First-principles data

Within r2SCAN+rVV10, a top Mn atom (originally bonded to 5 Cl) carrying 2 NMe2 (the surface has 2 Cl fewer) on MnCl2(10-14) (1.58 nm² cell) is found to have a q$_{Bader}$(Mn) of 1.39 e, a net Bader charge of all ligands of -1.21 e, an outward displacement Δz of the manganese atom of 0.31 Å, a minimum Mn-surface bond length of 2.51 Å and a no. of Mn-surface bonds left of 3.